DFT results

Compound, Symmetry, Case, Method, Remark, Result
TiMoN2, "P3m1, trigonal", -, DFT (PBE), -, spin polarization near E_F -3.72 %
La2NiS4, "I4/mmm, tetragonal", -, DFT (PBE), -, electronic DOS in a window of about ±0.2 eV centered on the Fermi energy 0.726 states/eV per atom; spin polarization near E_F -49.89 %; modulus of rigidity (Hill average) 14.66 GPa; Young's modulus E in the Hill approximation 40.87 GPa; elastic tensor component C11 85.34 GPa; elastic tensor component C12 75.29 GPa
Sn2CGe, "P6_3mc, hexagonal", -, PET-OMat-S (machine-learned potential), -, bulk modulus 62 GPa
Mg4S2SeTe, "P3m1, trigonal", "(11-20) surface plane, slab thickness = 10.5 Å", HSE06 hybrid DFT, -, calculated smallest valence-to-conduction band gap at the same k-point 3.187 eV
CuO, P42/mmc, -, r2SCAN meta-GGA, -, electronic DOS in a window of about ±0.2 eV centered on the Fermi energy 0.540 states/eV per atom; mean Fermi velocity ⟨v_F⟩ 3.051 10⁵ m/s
W4Se7S, "R3m, rhombohedral", "two-dimensional crystal, 2 layers thick", PBE+D3(BJ), doubtful, ionization energy 4.83 eV
SnGeBr2I2, P2/m, "sheet, 1 layer", r2SCAN+rVV10, -, ionization energy 5.97 eV
NiCu, "Pm-3m, cubic", -, r2SCAN meta-GGA, -, electronic DOS in a window of about ±0.4 eV centered on the Fermi energy 0.941 states/eV per atom; spin polarization near E_F -48.68 %; maximum site-projected spin moment 0.266 Bohr magnetons
Zr5Al2C3, "R-3m, rhombohedral", "N atom occupying a C lattice site (N_C) (site 1 of 2), substitution level 1/9", DFT (PBEsol), doubtful: it relaxed to a cell whose proportions differ from the given one's by over 8%, substitution energy E_sub -2.23 eV
FeCl2, R-3m, "sheet, 1 layer", DFT-LDA, -, WF 5.34 eV
SnGeO4, "P-42_1m, tetragonal", "(100) surface plane, slab thickness = 9.3 Å", DFT (PBE), -, average distance from each atom to its closest neighbor 1.918 Å; vertical distance between the film's topmost and bottommost nuclei 9.124 Å; minimum atomic pair distance r_min 1.833 Å
Ba3N, "P-31m, trigonal", "neutral N-site vacancy (V_N), barium-rich, 24 atoms/cell", DFT (PBEsol), -, formation enthalpy 0.56 eV
Ba4Ta2O9, "P6_3/m, hexagonal", "Nb atom occupying a Ta lattice site (Nb_Ta), substitution level 1/4", DFT (PBEsol), -, substitution energy E_sub 0.57 eV
Sn2S2SeTe, "P1, triclinic", "Br atom occupying a S lattice site (Br_S) (site 4 of 4), substitution level 1/8", r2SCAN+D3(BJ), -, "a 3.850 Å; lattice parameter b 6.650 Å; unit-cell parameter c 13.25 Å; doped-site bond distance d_avg, averaged over the 3 nearest neighbours 2.938 Å; change in average atomic volume 2.834 %"
TiAl3C3, "P6_3/mmc, hexagonal", "As atom occupying a C lattice site (As_C) (3-fold site), substitution level 1/18", DFT (PBE), -, "a 3.346 Å; unit-cell parameter c 16.53 Å; doped-site bond distance d_avg, averaged over the 3 nearest neighbours 2.425 Å; change in average atomic volume 3.357 %"
zinc-blende GaN, -, "P atom occupying a N lattice site (P_N), substitution level 1/27", DFT (PBEsol), -, substitution energy E_sub 2.37 eV